DFT results

DFT-r2SCAN run on Cu at the Σ13 (510)[001] symmetric tilt grain boundary in bcc Mo, one impurity atom per 0.76 nm² (remark: not checked against measurements) finished: free surface segregation energy E_seg (bulk Mo substitutional reference, most stable site on either fracture surface, exothermic negative) = -1.85 eV